Crystal; Space group; Theory; Result
BiAg₄P₁₀; R3m; r2SCAN; "plasma frequency 2.16 eV; rms Fermi velocity 4.72 ×10⁵ m/s; resistivity times mean free path 51.9 ×10⁻¹⁶ Ω m²; lowest plasma frequency 1.49 eV; highest plasma frequency 2.42 eV; resistivity times mean free path along best axis 42.1 ×10⁻¹⁶ Ω m²"
Rh₄Cu₃BaO₁₂; Im-3; r²SCAN+U; "plasma frequency 1.86 eV; rms Fermi velocity 2.10 ×10⁵ m/s; resistivity times mean free path 32.6 ×10⁻¹⁶ Ω m²; spin polarisation of current -100 %"